Calculated properties

Crystal & Symmetry & System & Functional & Result \\
\hline
La₂GeCl₂ & R3̄m & +0.8% biaxial strain in the (0001) plane & rev-vdW-DF2 & average volume per atom 30.6 Å³ per atom \\
cubic perovskite CsPbCl₃ & - & - & LDA (VWN) & calculated band-gap energy 1.89 eV \\